First-principles data

Within PBE, the (110) face of Fe<sub>3</sub>PtPd<sub>2</sub> (P4/mmm) (d<sub>slab</sub> = 7.7 Å) is found to have a surface energy of 1.90 J/m2.
The (111) face of In (Im-3m) (d<sub>slab</sub> = 5.5 Å) was studied in r2SCAN+rVV10 (remark: doubtful: it includes the strain energy of another functional's geometry), where its surface energy equals 0.49 J/m2. Experimentally, In (I4/mmm) has a mean surface energy of 0.674 J/m² (high temperature, near melting point).
Within PBEsol, the (100) surface of YAgTe2 (P-421m) (3.5 Å film) is found to have a surface energy of 0.63 J/m2.
Within PET-OMat-S (machine-learned potential), the (10-10) face of anti-CdI2-type Ti<sub>2</sub>O (d<sub>slab</sub> = 12.9 Å) is found to have a surface energy of 2.14 J/m2.
Within PBE, the (101) face of tetragonal InTe (I4/mcm) (d<sub>slab</sub> = 8.3 Å) is found to have a surface energy of 0.30 J/m2.
Within PET-OMat-S (machine-learned potential), the (100) face of ZrFePdSi<sub>2</sub> (I-4m2) (d<sub>slab</sub> = 7.7 Å) is found to have a surface energy of 1.91 J/m2.
Within PBEsol, the (110) surface of tetragonal WSi2 (I4/mmm) (4.6 Å film) is found to have a surface energy of 2.50 J/m2.
The (110) face of MgTe (Fm-3m) (d<sub>slab</sub> = 16.7 Å) was studied in PBEsol, where its surface energy equals 0.57 J/m2.